First-principles data

At the GGA-PBEsol level, a (010)-oriented CdGa$_{4}$Bi$_{4}$S surface (R3m) (6.6 Å film) shows a surface energy σ of 0.38 J/m^2. At the r2SCAN+rVV10 level, a (110)-oriented ordered PdGe$_{0.5}$Si$_{0.5}$ surface (P4mm) (9.6 Å film) (remark: doubtful: it includes the strain energy of another functional's geometry) shows a surface energy σ of 1.00 J/m^2. According to HSEsol, a (101)-oriented Au$_{8}$Al surface (I4/mmm) (7.2 Å film) (remark: doubtful: it includes the strain energy of another functional's geometry) has a surface energy σ of 1.21 J/m^2. According to GGA-PBEsol, a (11$\bar{2}$0)-oriented La$_{2}$RuSi surface (R3m) (4.2 Å film) has a surface energy σ of 1.03 J/m^2.